formula  case  functional  remark  result
(10-10)-oriented β-Si3N4 with surface concentrations of 4.5 × 10¹⁴ NH2/cm² and 4.5 × 10¹⁴ NH/cm²  C atom (bonded to 3 H and Al; C-Al 2.01 Å; one of 2 alike) of intact adsorbed AlMe3, adsorption density 0.76 nm⁻²  PBEsol ΔSCF on r²SCAN+rVV10 geometries  its lab check passed, but had no case like this  C 1s core-level binding energy (CLBE, from the surface's pre-adsorption vacuum level, aligned to one measured peak) 287.51 eV
HfO2(001) (monoclinic, hydroxylated, bridging OH at 7.6 nm⁻²)  C atom (in C2H5Zn; bonded to 2 H, C and Zn) of the adsorbed product of the step O-H* + ZnEt2 → O-ZnEt* + C2H6, adsorption density 0.95 nm⁻²  PBEsol ΔSCF on r²SCAN+rVV10 geometries  its lab check passed, but had no case like this; the product may have lower forms  C 1s core-level binding energy (CLBE, from the surface's pre-adsorption vacuum level, aligned to one measured peak) 288.56 eV
α-cristobalite SiO2(101) with 4.9 single silanols per nm²  C atom (in C4H11GaN2; bonded to 2 H and N) of the adsorbed product of the step O-Ga(NMe2)2* + H → O-Ga(NMe2)(NMeCH2)* + H2 (earlier: Ga(NMe2)3 monomer binds at O-H and loses NMe2 as HNMe2), coverage 0.61 per nm²  PBEsol ΔSCF on r²SCAN+rVV10 geometries  its lab check passed, but had no case like this; the product may have lower forms  C 1s core-level binding energy (CLBE, from the surface's pre-adsorption vacuum level, aligned to one measured peak) 290.29 eV
(0001) face of alpha-phase Al2O3, hydroxylated to 5.1 terminally bound and 5.1 bridge-bonded OH per nm²  C atom (bonded to 3 H and C; 2.4 Å above the adsorbate-free surface's top heavy atom) of intact adsorbed acetylacetone (enol), adsorption density 0.73 nm⁻²  PBEsol ΔSCF on r²SCAN+rVV10 geometries  a bond of the surface opens  C 1s core-level binding energy (CLBE, from the surface's pre-adsorption vacuum level, aligned to one measured peak) 291.77 eV
(0001)-oriented wurtzite-phase ZnO, surface-hydroxylated to 5.6 bridging OH groups/nm²  C atom (bonded to 3 H and C; C-C 1.50 Å) of intact adsorbed acetylacetone (enol), adsorption density 0.92 nm⁻²  r²SCAN ΔSCF on r²SCAN+rVV10 geometries  the slab has an unscreened polarization field; the slab's own field lowers the top's lines by roughly 0.2 eV against the substrate's; at best metastable, as a reacted form is lower; a bond of the surface opens  C 1s core-level binding energy (CLBE, from the surface's pre-adsorption vacuum level, aligned to one measured peak) 288.43 eV
clean (100) facet of the cubic polymorph of TaN (distorted structure)  C atom (bonded to H and 2 C; one of 2 alike) of intact adsorbed pyrrole, adsorption density 0.65 nm⁻²  r²SCAN ΔSCF on r²SCAN+rVV10 geometries  its lab check passed, but had no case like this; the thin slab distorts; the surface is metastable, as it has a lower form; the slab is probably too thin, so it may be 0.4 eV off  C 1s BE (vs. E_F, one-point calibration to experiment) 284.66 eV
clean (101)-oriented anatase-type TiO2 surface  C atom (bonded to 2 O and C) of intact adsorbed CF3COOH, adsorption density 0.86 nm⁻²  r²SCAN ΔSCF on r²SCAN+rVV10 geometries  its lab check passed, but had no case like this; less sure, as electrons probably drifted into a level that the hole pulls down  C 1s core-level binding energy (CLBE, from the surface's pre-adsorption vacuum level, aligned to one measured peak) 295.08 eV
O-precovered Ru(0001) (0.25 ML, hcp sites, 2×2)  C atom (bonded to 3 H and C; one of 2 alike) of intact adsorbed Hf(MeCp)2Me(OMe), adsorption density 0.57 nm⁻²  r²SCAN ΔSCF on r²SCAN+rVV10 geometries  its lab check passed, but had no case like this; at best metastable, as a reacted form is lower  C 1s BE (vs. E_F, one-point calibration to experiment) 284.49 eV
ZrO2(-111) (monoclinic, hydroxylated, bridging OH at 4.5 nm⁻²)  C atom (bonded to 3 H and C) of intact adsorbed BuNH2, adsorption density 0.75 nm⁻²  r²SCAN ΔSCF on r²SCAN+rVV10 geometries  its lab check passed, but had no case like this; a bond of the surface opens  C 1s core-level binding energy (CLBE, from the surface's pre-adsorption vacuum level, aligned to one measured peak) 289.47 eV